First-principles data

[harmonic transition-state theory on r2SCAN+rVV10//rev-vdW-DF2] elementary step cyclo[CCH2CH2CHCCH2CHCH]* + O* -> cyclo[CCH2CHCHCCH2CHCH]* + OH* on the Rh(100) surface (remark: the same calculation in rev-vdW-DF2 missed its lab check on barriers): log10 of the forward reaction rate per site in s⁻¹ at unit coverages and 200 °C = 0.5, log10 of the forward reaction rate per site in s⁻¹ at unit coverages and 300 °C = 2.6, log10 of the forward reaction rate per site in s⁻¹ at unit coverages and 400 °C = 4.1, log₁₀(k_−1/s⁻¹), reverse step, per site with θ = 1 for each reacting adsorbate, T = 300 °C = 0.7
[harmonic transition-state theory on optB88-vdW//rev-vdW-DF2] CH3CHCH* → CH3CCH* + H* step on Al-terminated D0₂₃-ZrAl3(110) (remark: the same calculation in rev-vdW-DF2 missed its lab check on barriers): 200 °C forward rate constant, log10(k/s⁻¹) = 3.4, 300 °C forward rate constant, log10(k/s⁻¹) = 5.0, 400 °C forward rate constant, log10(k/s⁻¹) = 6.1, log₁₀(k_−1/s⁻¹), reverse step, per site with θ = 1 for each reacting adsorbate, T = 300 °C = 3.7
[harmonic transition-state theory on optB88-vdW//rev-vdW-DF2] elementary step Al(CH3CH(CH2)CH3)2* + TiI4* → Al(CH3CH(CH2)CH3)2I* + TiI3* over Al3Ti(110) with Al termination (remark: the same calculation in rev-vdW-DF2 missed its lab check on barriers): log10 of the forward reaction rate per site in s⁻¹ at unit coverages and 200 °C = 5.7, log10 of the forward reaction rate per site in s⁻¹ at unit coverages and 300 °C = 6.8, log10 of the forward reaction rate per site in s⁻¹ at unit coverages and 400 °C = 7.6, log₁₀(k_−1/s⁻¹), reverse step, per site with θ = 1 for each reacting adsorbate, T = 300 °C = 7.9
[harmonic transition-state theory on r2SCAN+rVV10//rev-vdW-DF2] reaction Ta(NH3)Cp(CO)* → Ta(NH3)(Cp)* + CO* on N-terminated ε-TaN(10-11) (remark: the same calculation in rev-vdW-DF2 missed its lab check on barriers): 200 °C forward rate constant, log10(k/s⁻¹) = 3.2, 300 °C forward rate constant, log10(k/s⁻¹) = 4.9, 400 °C forward rate constant, log10(k/s⁻¹) = 6.0, log₁₀(k_−1/s⁻¹), reverse step, per site with θ = 1 for each reacting adsorbate, T = 300 °C = 11.9
[harmonic transition-state theory on r2SCAN+rVV10//rev-vdW-DF2] RuCl2(CO)3(ads) → RuCl(CO)3(ads) + Cl(ads) over Cl-precovered (5.1 per nm²) Ru/Si-terminated RuSi(110) of the CsCl type, surface cell area 0.97 nm² (remark: the same calculation in rev-vdW-DF2 missed its lab check on clean surfaces' barriers; the surface itself rearranges; an adsorbed state may be short-lived; the layer rearranges into a higher form than its reference, and a lower one may exist; may be too fast, as any rise to the separated fragments isn't counted): 200 °C forward rate constant, log10(k/s⁻¹) = 11.6, 300 °C forward rate constant, log10(k/s⁻¹) = 11.9, 400 °C forward rate constant, log10(k/s⁻¹) = 12.1
[harmonic transition-state theory on rev-vdW-DF2] reaction Ir(C2H4)2(acac)* → Ir(CH3C(O)CC(CH3)O)(C2H4)2* + H* on Ir(111) precovered with 15.5 Zn per nm², 1.61 nm² cell, acac: acetylacetonate (remark: this method missed its lab check on clean surfaces' barriers; the barrier may be far too high, as the path may not begin at the reactant's lowest pose; may be too fast, as any rise to the separated fragments isn't counted): 200 °C forward rate constant, log10(k/s⁻¹) = -1.9, 300 °C forward rate constant, log10(k/s⁻¹) = 0.6, 400 °C forward rate constant, log10(k/s⁻¹) = 2.3, log10 of the reactive uptake coefficient per gas-surface collision at T = 300 °C = -10.9
[harmonic transition-state theory on RPBE//rev-vdW-DF2] elementary step HCOOH* + F* ⟶ HCOO* + HF* on F-precovered Ru(0001) at 11.8 F per nm², surface cell area 1.02 nm² (remark: only an estimate, as no saddle converged): log10 of the forward reaction rate per site in s⁻¹ at unit coverages and 200 °C = -1.8, log10 of the forward reaction rate per site in s⁻¹ at unit coverages and 300 °C = 0.7, log10 of the forward reaction rate per site in s⁻¹ at unit coverages and 400 °C = 2.5
[harmonic transition-state theory on RPBE//rev-vdW-DF2] reaction Ni(Cp)* + H* → Ni* + CpH* on Ni/Si-terminated NiSi(010) (axes b < a < c) (remark: the surface itself rearranges; the saddle is only one stage's, and another may be higher; DFT didn't follow the whole path): log10 of the forward reaction rate per site in s⁻¹ at unit coverages and 200 °C = 3.8, log10 of the forward reaction rate per site in s⁻¹ at unit coverages and 300 °C = 5.4, log10 of the forward reaction rate per site in s⁻¹ at unit coverages and 400 °C = 6.5, log₁₀(k_−1/s⁻¹), reverse step, per site with θ = 1 for each reacting adsorbate, T = 300 °C = 4.8
[harmonic transition-state theory on RPBE//rev-vdW-DF2] reaction Cu(P(CH3)3)(Cp)* → Cu(P(CH3)3)* + (Cp)* on Al-terminated θ-CuAl2(001) precovered with 6.0 C2H5 per nm², surface cell area 1.83 nm² (remark: the surface itself rearranges; it may split as it lands; the saddle has no imaginary mode on a rigid slab; the layer rearranges into a higher form than its reference, and a lower one may exist; the search may have missed a lower arrangement of the layer; getting through the layer probably has a higher barrier; may be too fast, as any rise to the separated fragments isn't counted; the reactant is unbound in this method, so this means little): 200 °C forward rate constant, log10(k/s⁻¹) = -36.7, 300 °C forward rate constant, log10(k/s⁻¹) = -28.7, 400 °C forward rate constant, log10(k/s⁻¹) = -23.0
[harmonic transition-state theory on rev-vdW-DF2] reaction Ir(CH3C(O)CHC(CH2)O)(acac)* → Ir(acac)* + CH3C(O)CHC(CH2)O* on Al/Ir-terminated IrAl(110), acac: acetylacetonate (remark: this method missed its lab check on barriers): 200 °C forward rate constant, log10(k/s⁻¹) = 6.7, 300 °C forward rate constant, log10(k/s⁻¹) = 8.0, 400 °C forward rate constant, log10(k/s⁻¹) = 8.9, log₁₀(k_−1/s⁻¹), reverse step, per site with θ = 1 for each reacting adsorbate, T = 300 °C = 6.6
[harmonic transition-state theory on rev-vdW-DF2] reaction Mo(PhEt)2* + O* → Mo(cyclo[C(CHCH3)CHCHCHCHCH])(PhEt)* + OH* on Mo(321) precovered with 7.8 O per nm², 1.67 nm² cell, PhEt: ethylbenzene (remark: this method missed its lab check on clean surfaces' barriers; a pose with a barely broken bond is lower; an adsorbate's ring lies on the surface, and has nearly left its metal; an adsorbed state may be short-lived; the layer rearranges into a higher form than its reference, and a lower one may exist; the barrier may be far too high, as the path may not begin at the reactant's lowest pose; only an estimate, as no saddle converged; may be too fast, as any rise to the separated fragments isn't counted): log10 of the forward reaction rate per site in s⁻¹ at unit coverages and 200 °C = -6.8, log10 of the forward reaction rate per site in s⁻¹ at unit coverages and 300 °C = -3.4, log10 of the forward reaction rate per site in s⁻¹ at unit coverages and 400 °C = -1.0
[harmonic transition-state theory on RPBE//rev-vdW-DF2] Mo(C6H6)2* → Mo(C6H6)* + C6H6* step on Si-terminated tetragonal-phase MoSi2(112) at a pre-coverage of 15.7 Si nm⁻², surface cell area 1.65 nm² (remark: the search may have missed a lower arrangement of the layer; the layer is metastable; the path may rise further; only an estimate, as no saddle converged; may be too fast, as any rise to the separated fragments isn't counted): 200 °C forward rate constant, log10(k/s⁻¹) = 3.6, 300 °C forward rate constant, log10(k/s⁻¹) = 5.0, 400 °C forward rate constant, log10(k/s⁻¹) = 6.0, log10 of the reactive uptake coefficient per gas-surface collision at T = 300 °C = -11.3
[harmonic transition-state theory on r2SCAN+rVV10//rev-vdW-DF2] RuF3(ads) → RuF2(ads) + F(ads) on RuAl(110) with mixed Al/Ru termination (remark: the same calculation in rev-vdW-DF2 missed its lab check on barriers; the energy of spin polarization is rev-vdW-DF2's; the slab's lower magnetic state isn't used; further bonds break past the saddle): 200 °C forward rate constant, log10(k/s⁻¹) = 7.2, 300 °C forward rate constant, log10(k/s⁻¹) = 8.4, 400 °C forward rate constant, log10(k/s⁻¹) = 9.2, log₁₀(k_−1/s⁻¹), reverse step, per site with θ = 1 for each reacting adsorbate, T = 300 °C = 6.7
[harmonic transition-state theory on r2SCAN+rVV10//rev-vdW-DF2] the reaction CH2CH* → CH2C* + H* on Al-terminated NiAl(100) (remark: the same calculation in rev-vdW-DF2 missed its lab check on barriers): 200 °C forward rate constant, log10(k/s⁻¹) = -1.2, 300 °C forward rate constant, log10(k/s⁻¹) = 1.4, 400 °C forward rate constant, log10(k/s⁻¹) = 3.2, log₁₀(k_−1/s⁻¹), reverse step, per site with θ = 1 for each reacting adsorbate, T = 300 °C = 2.3
[harmonic transition-state theory on optB88-vdW//rev-vdW-DF2] SiCl3CH3* dissociation into CH3* and SiCl3* on the Co/Si-terminated CoSi2(110) surface (remark: the same calculation in rev-vdW-DF2 missed its lab check on barriers; a lower path, on which other bonds change too, may exist): 200 °C forward rate constant, log10(k/s⁻¹) = -6.0, 300 °C forward rate constant, log10(k/s⁻¹) = -2.9, 400 °C forward rate constant, log10(k/s⁻¹) = -0.7, log₁₀(k_−1/s⁻¹), reverse step, per site with θ = 1 for each reacting adsorbate, T = 300 °C = -5.8, log10 of the reactive uptake coefficient per gas-surface collision at T = 300 °C = -14.3
[harmonic transition-state theory on r2SCAN+rVV10//rev-vdW-DF2] SiHCl3(ads) → SiCl3(ads) + H(ads) on Si-terminated NiSi2(111), PF3-precovered at 1.7 nm⁻², surface cell area 1.15 nm² (remark: the same calculation in rev-vdW-DF2 missed its lab check on clean surfaces' barriers; may be too fast, as any rise to the separated fragments isn't counted): 200 °C forward rate constant, log10(k/s⁻¹) = 7.8, 300 °C forward rate constant, log10(k/s⁻¹) = 8.5, 400 °C forward rate constant, log10(k/s⁻¹) = 9.1, base-10 logarithm of the reaction probability per incident gas molecule at 300 °C, if not blocked by the layer = -4.0